We ran PBEsol on a C<sub>N</sub> center in Mg<sub>4</sub>VN<sub>4</sub> (P-43m) (with 25% carbon) and found that its electronic DOS in a window of about ±0.4 eV centered on the Fermi energy is 0.014 states/eV per atom, its total spin moment per cell is 0.000 μ_B and its largest single-site spin moment (m<sub>max</sub>) is 0.000 μ_B.

When the (100) V<sub>2</sub>IrTe<sub>6</sub> surface (C2/m) (slab thickness = 9.6 Å) is calculated with r²SCAN, the surface energy σ is 0.52 J/m^2.

We ran sX-LDA on the (010) Ga<sub>3</sub>AlBAs<sub>5</sub> surface (Cm) (slab thickness = 3.9 Å) and found that its CBM depth below vacuum is 3.87 eV.

We ran r²SCAN on a neutral Cl vacancy (site 4 of 6) in MoNCl3 (P-1) (40-atom cell) and found that its calculated largest spacing between adjacent energy levels near the Fermi level is 1.550 eV and its calculated HOMO-LUMO gap is 0.261 eV.

We ran HSE06 on ZrTaIr<sub>2</sub>Si<sub>2</sub> (P2<sub>1</sub>/m) and found that its electronic DOS in a window of about ±0.4 eV centered on the Fermi energy is 0.362 states/eV per atom.

When a (010) film of CaY2Te3 (about 9 Å thick, with Mg for the outermost Ca) is calculated with HSE06, the electronic DOS in a window of about ±0.2 eV centered on the Fermi energy is 0.441 states/eV per atom.

When a Sb<sub>Ge</sub> center (site 2 of 3) in ordered Sn<sub>0.375</sub>Ge<sub>0.625</sub> (Fmm2) (site fraction 1/20) is calculated with BEEF-vdW (remark: doubtful: it includes the strain energy of another functional's geometry), the ΔE<sub>sub</sub> is 0.14 eV.

We ran HSE03+SOC on a sheet of TaTe2 (R3m) (2 layers) and found that its electronic DOS in a window of about ±0.2 eV centered on the Fermi energy is 0.576 states/eV per atom.

We ran HSE06 on a Mo<sub>Nb</sub> center in eta-carbide Nb<sub>3</sub>Cr<sub>3</sub>C (site fraction 1/12) and found that its ΔE<sub>sub</sub> is 0.72 eV.

When a Co<sub>Mn</sub> center in MnFe<sub>3</sub>N<sub>4</sub> (I-42m) (site fraction 1/4) is calculated with PBEsol, the ΔE<sub>sub</sub> is 0.61 eV.

We ran HSE06 on an Al<sub>Zn</sub> center in BaLaAu<sub>2</sub>Zn<sub>2</sub> (P-3m1) (site fraction 1/8) and found that its electronic DOS in a window of about ±0.4 eV centered on the Fermi energy is 0.610 states/eV per atom.

When K<sub>2</sub>IrBr<sub>6</sub> (potassium hexabromoiridate) (C2/m) is calculated with r2SCAN+rVV10 (remark: doubtful: it includes the strain energy of another functional's geometry), the formation energy from the elements is -1.29 eV per atom.

When a (110) film of SnSe (about 8 Å thick, with Te for the outermost Se) is calculated with PBEsol (remark: doubtful), the electron work function is 3.99 eV.

When Fe5Co2Ni5 (C2/m) is calculated with PET-OMat-S (machine-learned potential), the formation energy from the elements is -0.02 eV per atom.

When Mg<sub>4</sub>Zn<sub>4</sub>TeSe<sub>7</sub> (Pm) is calculated with r²SCAN, the harmonic average of the effective mass of holes over crystal directions is 0.472 m_0 and the energy relative to the composition-weighted average of MgZnTe<sub>2</sub> and MgZnSe<sub>2</sub> in their Pm forms is -3.519 meV/atom.

We ran r2SCAN+SOC on a V<sub>Ta</sub><sup>0</sup> center in TaMo<sub>2</sub> (P-3m1) (supercell size: 36 atoms) and found that its electronic DOS in a window of about ±0.4 eV centered on the Fermi energy is 0.602 states/eV per atom.

When the (11-20) Zr<sub>4</sub>InGeN<sub>2</sub> surface (P-6m2) (slab thickness = 6.5 Å) is calculated with r2SCAN+SOC, the electron work function is 3.36 eV.

When vanadium incorporated on the W sublattice in Zr<sub>3</sub>WN<sub>6</sub> (Cmc2<sub>1</sub>) (site fraction 1/4) is calculated with PET-OMAD-S (machine-learned potential), the ΔE<sub>sub</sub> is -0.61 eV.

We ran LDA on a Fe<sub>Al</sub> center in BaAl<sub>2</sub>O<sub>4</sub> (barium monoaluminate) (P6<sub>3</sub>22) (with 25% iron) and found that its total spin moment per cell is 5 μ_B and its largest single-site spin moment (m<sub>max</sub>) is 3.770 μ_B.

We ran PBEsol on the (010) surface plane of HfO<sub>2</sub> (hafnium dioxide) (Pmn2<sub>1</sub>) (slab thickness = 10.2 Å) and found that its CBM depth below vacuum is 4.38 eV. As measured, HfO2 (phase not stated) has an electron affinity of 2.7 eV.

When N substituting for S (next to 2 Nb and 1 Ta) in a sheet of HfTaNb2S8 (1 in 24) is calculated with rMS-RPBEl, the electronic DOS in a window of about ±0.4 eV centered on the Fermi energy is 0.305 states/eV per atom.

We ran r2SCAN+rVV10 on a 2D sheet of GeBi<sub>2</sub>Se<sub>4</sub> (R3m) (1L) and found that its cleavage energy is 0.34 J/m^2.

When the (001) surface plane of K<sub>2</sub>UO<sub>4</sub> (potassium monouranate) (I4/mmm) (slab thickness = 6.6 Å) is calculated with HSE06, the CBM depth below vacuum is 0.71 eV.

We ran rVV10 on orthorhombic Ca2HfThBr12 (Pmm2) and found that its harmonic average of the effective mass of holes over crystal directions is 0.999 m_0, its modulus of rigidity (Hill average) is 11.78 GPa, its VRH Young's modulus is 30.80 GPa, its highest Gamma-point phonon wavenumber of the calculated cell is 217.9 cm⁻¹, its energy relative to the composition-weighted average of CaThBr<sub>6</sub> and CaHfBr<sub>6</sub> in their Pmma forms is 13.96 meV/atom and its Voigt-Reuss-Hill Poisson ratio ν<sub>VRH</sub> is 0.308.

We ran r²SCAN on the (010) Ba<sub>3</sub>Au<sub>4</sub>Cu<sub>2</sub> surface (C2/m) (slab thickness = 6.9 Å) and found that its electron work function is 2.89 eV.

We ran r²SCAN on a B<sub>Si</sub> center (next to 3 Ge and 1 Si) in Sn<sub>3</sub>Ge<sub>5</sub>Si<sub>4</sub> (Pm) (with 25% boron) and found that its electronic DOS in a window of about ±0.4 eV centered on the Fermi energy is 0.176 states/eV per atom.

When Co<sub>3</sub>Ni (P6<sub>3</sub>/mmc) is calculated with PBEsol, the magnetic moment per atom is 1.37 Bohr magnetons per atom.

When the tetragonal Cu2AuMg (100) surface (I4/mmm, #139) (5.8 Å film) is calculated with HSEsol+SOC (remark: doubtful: it includes the strain energy of another functional's geometry), the surface energy σ is 1.35 J/m^2.

We ran r²SCAN on the (10-11) W<sub>7</sub>Cr<sub>6</sub> surface (R-3m) (slab thickness = 4.1 Å) (remark: doubtful: the cells may be in different spin or electronic states, so their differences needn't come from the stated change) and found that its surface energy σ is 3.30 J/m^2.

We ran PET-OMat-S (machine-learned potential) on the (001) surface of AuCu3Al2 (I41/amd) (11.5 Å film) and found that its surface energy σ is 1.52 J/m^2.

When RbTl<sub>2</sub>Tb<sub>3</sub>S<sub>6</sub> (C2/m) is calculated with MACE-MPA-0+D3(BJ) (machine-learned potential), the bulk modulus is 45 GPa.

When the (010) BaAuSbSe<sub>3</sub> surface (P2<sub>1</sub>/m) (slab thickness = 4.1 Å) is calculated with HSE06 (remark: doubtful: it includes the strain energy of another functional's geometry), the surface energy σ is 0.19 J/m^2.